{"compound": "Na2TaBiO6", "space_group": "Fm-3m", "method": "r2SCAN meta-GGA", "conduction-band effective mass [m_e]": 0.28}